At the r²SCAN+rVV10 level, a surface W atom (bonded to 10 W, and to Cl of the adsorbate; level with the adsorbate-free surface's top heavy atom; one of 4 alike) beside the adsorbed product of the step WCl4* → WCl3* + Cl* (earlier: WCl5 dissociates at its bond to Cl) on clean (110) surface of tungsten (adsorbed at an areal density of 0.88/nm²) (remark: the product may have lower forms) shows a minimum W–W bond length of 2.66 Å, a longest W–W bond length of 3.18 Å and a W–Cl(ads) bond length of 2.59 Å.